Computed values

DFT-LDA run on monoclinic TaNaOCl4 (C2, No. 5) finished: electron band mass = 0.88 mₑ
v2-sregTM run on tetragonal In3NaP2Te2 (P-4m2, No. 115) finished: electron band mass = 0.11 mₑ
rMS-RPBEl run on triclinic AlAuSeS (P-1, No. 2) finished: electron band mass = 0.28 mₑ
BEEF-vdW run on rhombohedral Sc2As2STe5 (R3m, No. 160) finished: electron band mass = 0.28 mₑ
optB88-vdW run on tetragonal GaCd2LiTe4 (I-42m, No. 121) finished: electron band mass = 0.12 mₑ
DFT (PBEsol) run on Ag3VS3Se (R3m) (remark: doubtful) finished: electron band mass = 4.07 mₑ
MS0 run on YGaO3 (R-3c) finished: electron band mass = 0.51 mₑ
HSE06 hybrid DFT run on monoclinic CdZn2MgS2Se2 (Pm, No. 6) finished: electron band mass = 0.18 mₑ
DFT-LDA run on rhombohedral InAuS2 (R-3m, No. 166) finished: electron band mass = 0.19 mₑ
r2SCAN meta-GGA run on CsNbS2 (P-6m2) (remark: doubtful: the gap is so narrow that the bands may be inverted) finished: electron band mass = 0.76 mₑ
r²SCAN+rVV10 run on monoclinic Al4SrS7 (C2/c, No. 15) finished: electron band mass = 0.79 mₑ
PBEsol+U run on tetragonal Al3AuAs2Se2 (P-4m2, No. 115) finished: electron band mass = 0.07 mₑ